1. AlHF2 (C2/c): DFT (LDA) E_mix (ref. AlH3 and AlF3, both R-3c) 38.49 meV/atom